Simulation summary

Formula  Space group  System  Theory  Remark  Result
N dangling bond (backed by two Al and one Ga) with added H near the interface of SiO2 on the polar faces of Al0.25Ga0.75N  -  1.0 Å deep in Al0.25Ga0.75N, interface 2, N-face (000-1) Al0.25Ga0.75N/SiO2  HISS  one site in one model; a lower structure may be missing; not checked against measurements  passivation reaction energy E_r (products minus reactants) using H2 molecules as the reference, with the Fermi level halfway between the Al0.25Ga0.75N band edges -2.53 eV
electron-attachment-induced fragmentation of vapor-phase ICN into CI⁻ and neutral N  -  parent molecule: cyanogen iodide  PBE0-D3(BJ)//ωB97X-D3(BJ)  not checked against measurements  thermodynamic threshold energy at 0 K 6.42 eV
W2NiP3  C2/m  r2SCAN-optimized geometry with lattice parameters b < c < a  LAK + Boltzmann transport with a constant mean free path  not checked against measurements  three-axis average of the transverse orbital MR at a field-mean free path product of 100 T nm 2.4 %; three-axis average of the transverse orbital MR at a field-mean free path product of 1000 T nm 68 %; orbital Δρ_∥/ρ_0 averaged over three axes at Bℓ = 100 T·nm 1.6 %; orbital Δρ_∥/ρ_0 averaged over three axes at Bℓ = 1000 T·nm 34 %
amorphous InGaZnO4 of low density (5.24 g/cm³)  -  O atom (bonded to 2 In and 1 Ga; 2.53 Å from the defect) at interstitial H (charge -1; as a hydroxyl; nearest metals Ga at 2.4 Å, Zn at 2.5 Å, Ga at 3.1 Å, Ga at 3.6 Å and Zn at 3.6 Å)  r2SCAN  such values missed their lab check; a learned potential made the glass; it may ionize in a larger cell; metals trap two of the electrons, and in HSE06 such forms are almost never as stable as charge +1; includes a lasting rearrangement of the glass  ¹⁷O quadrupolar coupling constant C_Q -5.10 MHz; quadrupolar asymmetry 0.78
gaseous TiCl(OMe)2  -  name: chlorodimethoxotitanium  binary-encounter-Bethe (BEB) theory on Hartree-Fock orbitals with an ωB97M-V threshold  not checked against measurements; Hartree-Fock's electronic state may differ from DFT's  electron-impact total ionization cross section (TICS) at 8 eV 0.0488 Å²; electron-impact total ionization cross section (TICS) at 10 eV 0.631 Å²; electron-impact total ionization cross section (TICS) at 12 eV 1.17 Å²; electron-impact total ionization cross section (TICS) at 15 eV 2.86 Å²; electron-impact total ionization cross section (TICS) at 20 eV 6.01 Å²; electron-impact total ionization cross section (TICS) at 30 eV 10.8 Å²
fifth transition state in the aqueous cleavage of the Si-N bond of Si(OSiH3)2(NH2)-NHSiH3 (a cluster model of silicon oxynitride) by HF2⁻  -  3 further explicit waters, etchant at 1 mol/L, associative path; at this point: Si-N breaks  ωB97M-V/SMD//B3LYP-D4  -  WBI of the Si–N bond to the leaving group 0.11; IAO atomic charge at the Si centre 1.87 e; IAO partial charge of the leaving nitrogen atom -0.99 e
B in place of one Si atom in the top plane of the Si-terminated C49-TiSi2(021) surface  -  axes a < c < b  rev-vdW-DF2  this method missed its lab check on pure metals; the real surface would probably be partly covered by its own adatoms  E_form(B_Si) with respect to BH3(g) − 3/2 H2(g) and solid Si 0.05 eV; seg. energy (ref. like site at depth 5.4 Å, negative favors this site) 0.59 eV
Co  P63/mmc  H migration by the interstitial mechanism, ferromagnetic, no tunneling, in the slowest direction, nearly isotropic  RPBE + harmonic transition-state theory  this method missed its lab check on activation energies  log₁₀ D (D in m²/s) at 100 °C -13.9; log₁₀ D (D in m²/s) at 400 °C -10.4; log₁₀ D (D in m²/s) at 800 °C -8.8; Arrhenius activation energy E_a of diffusion at 400 °C 0.57 eV; log10 of the diffusion pre-exponential factor D_0 (m²/s) at 400 °C -6.1